Computed values

crystal	space group	system	functional	remark	emission width at 0 K (hole capture at charge -1) [eV]
4H-SiC	P63mc	O on C's site next to a vacancy of C, on the hexagonal site of C and the quasi-cubic site of C, net spin 0 μB at charge 0 and 1 μB at charge -1, in a metastable form at charge 0	DFT-r2SCAN	such values missed their lab check	0.37